Calculations on Sc3Pd4Sn in Im-3m with DFT (r2SCAN) yield a formation energy of -0.81 eV per atom.